When BiGaO3 (bismuth gallium oxide) (P6_3/mmc) is calculated with LDA, the mh* (harmonic average over directions) is 1.221 m₀.
When AlGa5N6 (aluminum gallium nitride) (Cm) is calculated with LDA, the mh* (harmonic average over directions) is 0.447 m₀.
We ran LAK on CdBe3Te4 (cadmium beryllium telluride) (Cm) and found that its mh* (harmonic average over directions) is 0.396 m₀.
When TiSi2O6 (C2) is calculated with PBEsol, the mh* (harmonic average over directions) is 2.726 m₀.